Computed values

Compound & System & Method & Remark & log10 of the net rate per site in s⁻¹ at 150 °C, ignoring competing reactions & log10 of the net rate per site in s⁻¹ at 250 °C, ignoring competing reactions & log10 of the net rate per site in s⁻¹ at 350 °C, ignoring competing reactions \\
\hline
amorphous HfO2 with 6.7 OH per nm² & reaction O-H* + HfCp2Me2 → O-Hf(C5H5)2Me* + CH4 (HfCp2Me2 = bis(cyclopentadienyl)dimethylhafnium) at a full inhibitor layer of (dimethylamino)trimethylsilane (bound by SiMe3(NMe2) + H* → SiC3H9* + C2H7N; 2.5 per nm²), less one molecule per cell,, 1.19 nm² cell, gas at 10 Pa & transition-state theory on HSE06-D3(BJ)//r2SCAN+rVV10 & not checked against measurements; one patch of a glass that a learned potential made; with estimated vibrations & -3.0 & -2.6 & -2.6 \\